PET-OMat-S+D3(BJ) (machine-learned potential) run on Rb₂Na₃Br₅ in C2/m, +1% uniaxial strain parallel to [001] finished: cell volume per atom = 32.1 Å3/atom